Calculated properties

| Compound | Symmetry | Case | Functional | Remark | Result |
|---|---|---|---|---|---|
| interstitial H atom in the vicinity of the a-HfO2/a-SiO2 interface | - | host a-HfO2, depth from interface 1: 0.1 Å, bonded neighbors: 1 O at q = +1, 1 Si at q = -1 | DFT-HSE06 | one site in one model; the H stays a proton, with its electrons on the stack's own atoms; this method missed its lab check | Fermi contact coupling of 177Hf at the atom carrying the most spin, charge state 0 35.0 MHz |
| c-indium sesquioxide | - | gallium-for-indium substitution neighboring a molybdenum-for-indium substitution, charge +2, spin 1/2, on the In site with 6 O at a mean 2.19 Å and the In site with 6 O at a mean 2.19 Å, about C1 symmetry, nucleus: Mo with 6 O at 1.82 to 2.21 Å, part of the defect and with the most spin | PBEsol on HSE06 geometries | - | atomic spin population (Voronoi partitioning) 0.622 electrons |
| ferroelectric orthorhombic hafnium dioxide | - | magnesium-for-hafnium substitution neighboring a silicon-for-hafnium substitution, charge -1, spin 1/2, about C1 symmetry, nucleus: Hf with 7 O at 2.09 to 2.22 Å, 3.58 Å from the atom with the most spin | DFT-HSE06 | this charge is never the stable one; the electron may be partly the host's own; the isotropic part lacks core polarization | principal component of A(¹⁷⁷Hf) with the smallest absolute value -6.90 MHz; ¹⁷⁷Hf HFC principal value A_ii (second largest in magnitude) -7.55 MHz; hafnium-177 hyperfine interaction tensor eigenvalue farthest from zero -7.85 MHz |
| amorphous ternary oxide containing gallium and zinc in a mole ratio of 1 to 5 | - | Zn atom (bonded to 4 O; 3.41 Å from the defect) at an O vacancy holding one H (charge +1; as H on metal; the missing O was bonded to 1 Ga and 3 Zn; nearest metals Zn at 1.7 Å, Zn at 2.1 Å, Zn at 2.2 Å, Ga at 3.0 Å and Zn at 3.4 Å) | HSE06 on r2SCAN geometries | such values missed their lab check; a learned potential made the glass | ⁶⁷Zn NMR quadrupolar coupling parameter C_Q 19.6 MHz |
| cubic cobalt monoaluminide | Pm-3m, cubic | under uniaxial strain perpendicular to (111), in-plane lattice parameters fixed | DFT-r2SCAN | not checked against measurements; run without spin, though a magnetic state lies lower at the highest stress | theoretical strength in uniaxial strain, taken at the first true-stress peak 37.0 GPa; engineering strain corresponding to the ideal tensile strength 27 %; ideal strength normalized by the longitudinal modulus 0.088 |
| a single Pt adatom on diamond(111), with one H on each top C atom | - | - | r2SCAN+rVV10 | this method missed its lab check on metal adatoms; it has partly or wholly broken a bond of the surface | adsorption energy relative to the free atom (negative = bound) -2.721 eV |
| AB-type Co-on-Co(0001) thermal ALD (A = Co(acac)2, B = HCOOH) | - | doses: 10 Pa for 2 s then 100 Pa for 10 s, with 5 s purges, acac: acetylacetonate | a mean-field microkinetic model on r2SCAN+rVV10//rev-vdW-DF2 (worse than guessing on published processes) | this model missed its lab check; the model has no sink for the precursor's carbon, so any that stays limits growth; the precursor may be bound too weakly, as this method favours another spin; saturation is unsure, as dense layers rebuild the surface; no growth of Co, with solid C favoured; that may be false, as this functional puts deposition too far uphill | net Co GPC at 100 °C 0.00 atoms/nm²; net Co GPC at 200 °C 0.0050 atoms/nm² |
| diamond cubic elemental silicon | Fd-3m, cubic | substitutional bismuth impurity neighboring the silicon self-interstitial, q = 0, S = 1/2, approximate Cs symmetry | r2SCAN on HSE06 geometries | - | total bismuth spin population 0.38 electrons; total silicon spin population 0.62 electrons |
| Rh(hfac)(CO)2* → Rh(CF3C(O)CC(CF3)O)(CO)2* + H* on Rh(211) at 4.5 Si per nm² precoverage | - | 1.78 nm² cell, hfac: hexafluoroacetylacetonate | RPBE//rev-vdW-DF2 | - | barrier height from the adsorbed reactant to the transition state 0.97 eV; E_a,app (from the gas-phase reactant) 0.56 eV |
| MoF6* → MoF5* + F* over Si-terminated Mo3Si(110) in the presence of 5.9 CH3 per nm² | - | 1.35 nm² surface supercell | harmonic transition-state theory on optB88-vdW//rev-vdW-DF2 | the same calculation in rev-vdW-DF2 missed its lab check on clean surfaces' barriers; the layer rearranges into a higher form than its reference, and a lower one may exist; DFT didn't follow the whole path; may be too fast, as any rise to the separated fragments isn't counted | lg(k_fwd/s⁻¹) at 200 °C 5.0; lg(k_fwd/s⁻¹) at 300 °C 6.1; lg(k_fwd/s⁻¹) at 400 °C 6.9 |
| Ru substituting for Al at the Σ5 (310)[001] symmetric tilt grain boundary in L12 Al3Sc | - | 1.89 solute atoms per nm² | r2SCAN + Landauer transport | this method missed its lab check on pure metals' clean boundaries; may not be converged | ΔRA relative to the clean boundary -0.12 fΩ m²; resistance–area product (RA) 1.68 fΩ m²; average probability of electron reflection 49.2 %; area-normalised Landauer conductance, G/A 0.2937 ×10¹⁵ S/m² |
| α-cristobalite SiO2(101) with 4.9 single silanols per nm² | - | reaction O-InMe2* + H → O-InMe* + CH4 (ligand's removal by a hydrogen atom; following O-H* + InMe3 → O-InMe2* + CH4; the grafted In is bonded to one O and one OH of the surface), 1.63 nm² cell | r2SCAN+rVV10 | not checked against measurements; an electron probably moves, or a bond changes, on adsorption; the surface has already gained unpaired spins | reactant adsorption energy (negative if bound) -0.44 eV |